Simulation summary

We ran PET-MAD-S 1.6 (machine-learned potential) on Pt2PdB (No. 74) and found that its bulk modulus B is 169 GPa.
We ran PBEsol on CdZn2Se2Te (P3m1) and found that its bulk modulus B is 53 GPa.
We ran PBEsol on BiSO3F (No. 11) and found that its static relative permittivity is 19.0.
When Co4PtNi (No. 191) (at p = 3 GPa) is calculated with HSE06, the mean atomic volume is 11.9 Å³ per atom.
When RuWO4 (No. 109) is calculated with r²SCAN+D3(BJ), the mean atomic volume is 10.9 Å³ per atom.
We ran PBEsol on La3Y3Au4Zn2 (No. 139) and found that its mean atomic volume is 23.9 Å³ per atom.
We ran PET-OMAD-S (machine-learned potential) on Cd3HgS2Te2 (R3m) and found that its frequency of the lowest Γ-point optical mode (negative values denote imaginary frequencies) is 21.81 cm-1.
We ran r2SCAN on LiTaO2 (P63/mmc) and found that its mean atomic volume is 9.5 Å³ per atom.
We ran LDA on ordered MgTe0.25Se0.75 (No. 221) and found that its mean atomic volume is 21.0 Å³ per atom.
When ordered Mg0.5Cd0.5O (No. 160) is calculated with r2SCAN, the calculated E_g is 1.18 eV.
When ordered MgS0.5Te0.5 (No. 160) is calculated with PET-OMat-S (machine-learned potential), the enthalpy of formation is -1.09 eV/atom.
We ran r²SCAN+D3(BJ) on ZrSe5 (Cmcm) (remark: without LO-TO splitting) and found that its maximum zone-center phonon frequency (no LO-TO splitting) is 308 cm-1.